Computed values

| crystal | symmetry | case | method | remark | result |
|---|---|---|---|---|---|
| S substituting for Co at the coincidence interface of Si-terminated CoSi2(111) with Ta-terminated WC-type TaN(0001) | - | one solute atom per 0.86 nm², matched at 7:12 surface cells, rotated by 10.9°, TaN strained by -2.2% and -2.2% | r2SCAN | this method missed its lab check; an idealized interface, with no sites tried inside the TaN; the conductor would break within itself first | Rice-Wang ΔW$_{sep}$ per solute, solute retained on the cleaved TaN surface (< 0 embrittling) -4.27 eV; solute effect on work of separation, ΔW$_{sep}$ per unit area, solute on the TaN cleavage surface -0.80 J m-2 |
| a-InGaZnO$_4$ at a low density of 5.24 g/cm³ | - | Zn atom (bonded to 4 O at 1.87 to 2.14 Å), non-defective cell, melt-quench realization 3 | r2SCAN | such values missed their lab check; a learned potential made the glass | ⁶⁷Zn NMR quadrupolar coupling parameter C_Q 29.7 MHz; asymmetry parameter of the nuclear quadrupole interaction 0.19 |
| amorphous HfO$_2$ surface with an OH density of 6.7 nm⁻² | - | reaction [C4H9S]* + HfCp2Cl2 → Cl* + [C4H9S]Hf(C5H5)2Cl (HfCp2Cl2 = dichlorobis(cyclopentadienyl)hafnium) at a full inhibitor layer of butanethiol (bound by BuSH + OH* → C4H9S* + H2O; 3.3 per nm²), A = 1.19 nm² per cell | optB88-vdW//r2SCAN+rVV10 | not checked against measurements; one patch of a glass that a learned potential made; the separated products may be too high | reaction energy from the separated reactants to the separated products 0.78 eV |
| low quartz (silica) | - | arsenic–vacancy defect pair ($\mathrm{As_{Si}}$–$\mathrm{Vac_{O}}$), charge 0, spin 1/2, about C1 symmetry, nucleus: As with 3 O at 1.77 to 1.78 Å, part of the defect, 2.93 Å from the atom with the most spin | PBEsol on HSE06 geometries | the isotropic part lacks core polarization; in a test radical the isotropic part was over 25% off the all-electron value | ⁷⁵As isotropic hyperfine coupling constant a$_{iso}$ 1688 MHz; ⁷⁵As anisotropic hyperfine constant b (A∥ = a + 2b) 33.4 MHz |
| decomposition of chemisorbed NO into nitrogen and oxygen adatoms on Ir(111) pre-covered with 9.7 oxygen atoms per nm² | - | in-plane cell area 1.03 nm² | r2SCAN+rVV10//rev-vdW-DF2 | the same calculation in rev-vdW-DF2 missed its lab check on clean surfaces' barriers; the barrier may be too high, as the path starts above the reactants' lowest state; the layer rearranges into a higher form than its reference, and a lower one may exist; the search may have missed a lower arrangement of the layer | change in apparent activation energy relative to the clean surface, both measured from the gas phase 1.77 eV |
| zinc-blende Si$_{0.5}$Ge$_{0.5}$ | - | zinc dopant on a silicon site ($\mathrm{Zn_{Si}}$), ordered phase of the alloy, minimum-energy defect configuration at each q | HSE06 | not checked against measurements | E$_f$(strained) − E$_f$(unstrained) for q = -1 at E$_F$ = E$_{VBM}$, hydrostatic ΔV/V$_0$ = -1.5% 29 meV; E$_f$(strained) − E$_f$(unstrained) for q = -1 at E$_F$ = E$_{VBM}$, hydrostatic ΔV/V$_0$ = +1.5% -32 meV; E$_f$(ε) − E$_f$(0) for charge state q = -1 with E$_F$ at the VBM, biaxial strain ε = -2% in the (001) plane, most favorable orientation -130 meV; E$_f$(ε) − E$_f$(0) for charge state q = -1 with E$_F$ at the VBM, biaxial strain ε = +2% in the (001) plane, most favorable orientation -304 meV; change in defect formation energy at -1% strain under uniaxial stress along [110] for charge state -1, most favorable orientation, Fermi level at the VBM -106 meV; change in defect formation energy at +1% strain under uniaxial stress along [110] for charge state -1, most favorable orientation, Fermi level at the VBM -80 meV |
| t-phase Hf$_{0.5}$Zr$_{0.5}$O$_2$ (P42/nmc) with 6.25% Lu (cation-site basis) and 1.56% compensating O vacancies (O-site basis) | - | on a (001) polar-phase template at 0% epitaxial strain, in its own energetically favored orientation, one Hf$_{15}$Zr$_{15}$Lu$_2$O$_{63}$ quasirandom configuration | r2SCAN | not checked against measurements; the tetragonal cell is distorted, and is tetragonal only on average | theoretical electronic band gap (counting any defect levels) 4.57 eV |
| rutile tin dioxide | - | bismuth dopant on a tin site ($\mathrm{Bi_{Sn}}$), optimal growth conditions for doping, Bi at -1.73 eV and Sn at -3.41 eV on a chemical-potential scale where the pure elements are 0 | r2SCAN with HSE06 band edges | not checked against measurements | defect formation energy ΔH$_D$,q (q = +1, E$_F$ = E$_V$) -0.77 eV; formation energy with the Fermi level at midgap 0.66 eV |
| single Co atom on freestanding 1H-NbS$_2$ monolayer with an S divacancy formed by removing the top and bottom S atoms of one column | - | where the adatom comes to rest | rev-vdW-DF2 | - | Bader charge of Co -0.46 e; Hirshfeld spin moment of Co 0.00 μ_B; total magnetization 0 μ_B; distance of closest approach between Co and Nb atoms 2.31 Å |
| the gas-phase protolysis Pt(MeCp)(CH3)3 + CH3OH → Pt(CH3O)(CH3)3 + MeCpH | - | MeCpH: 1-methylcyclopentadiene | ωB97X-D3(BJ) | - | length of the newly formed H–C bond in the second product 1.11 Å; MBO(H–C) for the new bond in the second product 0.92 |
| short-circuited NiAl/PbTiO$_3$/NiAl (001) heterostructure with Ni-terminated NiAl and with PbTiO$_3$ in the tetragonal P4mm phase | - | monodomain ferroelectric of 17 cation planes with PbO terminations, CsCl-type NiAl epitaxially strained to it, atomically sharp interfaces | r2SCAN+rVV10 | not checked against measurements | zero-field out-of-plane polarisation of the structure at the centre of the film 84.0 μC/cm²; dielectric displacement at the film centre 82.7 μC/cm²; through-thickness strain in the middle of the film relative to bulk strained to the same in-plane lattice -1.0 %; bulk value of the average out-of-plane cation–anion polar shift 0.41 Å |
| OH-covered (0001) face of α-Al$_2$O$_3$ bearing 15.3 bridging OH groups per square nanometre | - | ordered monolayer of the silanetriol C18H40O3Si (O-H* + R-Si(OH)3 → O-Si(OH)2R* + H2O, R = octadecyl), 3.41 molecules/nm², 2 per cell | rev-vdW-DF2 | this kind of calculation missed its lab check; the silanes aren't cross-linked | SAM thickness (uncoated surface's top atom to molecules' top atom, H atoms excluded) 17.2 Å |
| lone Li atom on a substrate-free h-BN monolayer having a single vacancy at an B site | - | - | r2SCAN+rVV10 | this method missed its lab check | adsorption energy at the most stable site, relative to the isolated atom (positive = bound) 5.16 eV; transition-state energy relative to the isolated atom, for passage through the sheet -3.53 eV; adsorption energy at the most stable site relative to bulk Li, negative if more stable than the bulk -3.54 eV; transition-state energy for passing through the sheet, relative to bulk Li -1.91 eV; relative energy of the deepest site (zero: adatom on pristine sheet) -5.01 eV; energy of the penetration transition state referenced to the adatom on the pristine sheet -3.38 eV |
| molybdenite (molybdenum disulfide) | #194 | nitrogen–vacancy defect pair ($\mathrm{N_{S}}$–$\mathrm{Vac_{S}}$), 2H polytype, at the measured lattice, charge +1, C3v symmetry, local vibrational mode: the highest of 2, 2-fold degenerate | r2SCAN | the structure may be metastable in r2SCAN | change in harmonic vibrational frequency on ¹⁵N labelling of the ¹⁴N atom of the defect -21.9 1/cm |
| beta-silicon nitride | - | zinc dopant on a silicon site ($\mathrm{Zn_{Si}}$), spin magnetic moments of 2 and 1 μB in charge states 0 and -1, respectively | HISS | such values missed their lab check | Franck–Condon relaxation energy in charge state 0 after a vertical transition from charge state -1 0.81 eV; Huang–Rhys factor in charge state 0, starting from the geometry of charge state -1 12; effective phonon energy ħΩ in charge state 0, along the 0/-1 configuration coordinate 59 meV; Franck–Condon relaxation energy in charge state -1 after a vertical transition from charge state 0 0.95 eV; Huang–Rhys factor in charge state -1, starting from the geometry of charge state 0 13; effective phonon energy ħΩ in charge state -1, along the 0/-1 configuration coordinate 66 meV |
| amorphous In-Ga-Zn oxide (In:Ga:Zn = 2:1:2) | - | 28 Zn atoms, defect-free, quenched sample 3 | r2SCAN | such values missed their lab check; a learned potential made the glass | mean absolute C_Q(⁶⁷Zn) (all sites) 19.5 MHz; average absolute ⁶⁷Zn NQCC (C_Q) across the 19 sites bonded to 4 O atoms 20.3 MHz; average absolute ⁶⁷Zn NQCC (C_Q) across the 8 sites bonded to 5 O atoms 18.3 MHz |
| H-passivated Si(111) surface with one H bonded to each top-layer Si | - | band of the symmetric Mo-O stretch of O bonded to Mo (one mode per cell) at the reacting site after the step Si-H* + MoO2Cl2 → Si-MoO2Cl* + HCl, in-plane cell area of 1.2 nm² | PBEsol | the product may have lower forms | avg. bond length (stretching bonds) 1.690 Å |
| tungsten carbide | #187 | cobalt diffusion via vacancies, replacing carbon, with a carbon-site vacancy as its partner | optB86b-vdW on r2SCAN geometries | not checked against measurements; activation energies built on it missed their lab check | migration barrier within the (001) plane 3.10 eV; E$_m$ (3D), upper bound 4.75 eV; maximum saddle-point energy of the dopant-moving jumps, with the lowest dopant–vacancy pair as zero 3.10 eV |
| the gas-phase reaction W(NEt2)5 → W(NEt2)4 + NEt2 | - | - | PBE0-D3(BJ) | - | r(W-N), leaving ligand, reactant geometry 2.035 Å; Wiberg-Mayer bond order to the leaving group (total) 0.87; relaxed bond stiffness (inverse compliance) of the bond being cleaved 265 N/m; Q$_{Bader}$(L), L = leaving ligand, reactant geometry -0.51 e; vertical bond dissociation energy, electronic energy only 370 kJ/mol |
| bare wurtzite ZnO(10-10) | - | reaction Zn* + WCl6(g) → [1 W in Zn's place, with 4 Cl adsorbed]* + ZnCl2(g) at a top Zn atom (originally bonded to 3 O), 1.34 nm² cell | HSE06-D3(BJ)//r2SCAN+rVV10 | not checked against measurements; a state may be metastable | ΔE$_{conv}$ -6.31 eV |
| (100)-oriented NiO with a clean surface | - | etch step HCl(g) → Cl (on 1 Ni) + H (on 1 O) (HCl splitting its H-Cl bond, starting over Ni and O), surface area of 1.38 nm² per cell | HSE06-D3(BJ)//r2SCAN+rVV10 | not checked against measurements; no Hubbard U | ΔE$_{rxn}$ (separated reactants → product) -1.31 eV |
| 4H-silicon carbide | - | chlorine–vacancy defect pair ($\mathrm{Cl_{C}}$–$\mathrm{Vac_{C}}$), C(k) and C(k) sites, total magnetization 0 μ_B (q = +3) and 1 μ_B (q = +2), metastable structure at q = +3 | HSE06 | - | triple donor level (3+/2+) above E$_v$ 0.98 eV; triple donor level (3+/2+) below E$_c$ 2.16 eV |
| bare Rh(111) | - | surface Rh atom (bonded to 9 Rh, and to Ru of the adsorbate; level with the adsorbate-free surface's top heavy atom) beside the adsorbed product of the step Ru(dmbd)(CO)3 → Ru(dmbd)(CO)2* + CO* (dmbd = 2,3-dimethylbutadiene), coverage 1.01 per nm² | RPBE ΔSCF on r2SCAN+rVV10 geometries | its lab check passed, but had no case like this; the product may have lower forms | Rh 3d5/2 XPS peak position on a Fermi-referenced binding-energy scale calibrated with one measured line 306.92 eV; ΔE$_B$(Rh 3d5/2) relative to the substrate line -0.30 eV |
| cyclo[CH(SiH$_2$)CHCHCHCH]* → cyclo[CH(SiH)CHCHCHCH]* + H* on Ni-terminated δ-Ni$_2$Si(100) (axes b < a < c) | - | - | r2SCAN+rVV10//rev-vdW-DF2 | not checked against measurements | reaction energy E$_{rxn}$, non-interacting separate adsorbates 0.07 eV |